Calculated properties

La2Y2N3F3 (Pm) by DFT-PBE → direction-averaged hole mass mh (harmonic mean) 1.220 m0
hcp elemental magnesium (#194) by PET-OMAD-S (machine-learned potential) → lowest optical phonon frequency at Γ (imaginary shown as negative) 126.9 cm-1
Mo5Ge3 (#140) by revPBE → average DOS within approximately ±0.4 eV of the Fermi level 0.690 states/eV per atom
Hf2TiS5Se, ultrathin sheet by DFT-PBE → direction-averaged hole mass mh (harmonic mean) 0.220 m0
ZrTi2N3 (#164), -3% (0001) biaxial strain by DFT-PBEsol → strain perpendicular to the (0001) plane 2.458 %
Ti4SiAl3 (#65) by optB88-vdW → average DOS within approximately ±0.2 eV of the Fermi level 0.731 states/eV per atom
GeCSi10 (Cm), +1.12% shear strain between [010] and [001] by DFT-PBE → lowest optical phonon frequency at Γ (imaginary shown as negative) 105.0 cm-1
RuCoNi2Si8 (#10) by DFT-PBE → average volume per atom 14 A^3/atom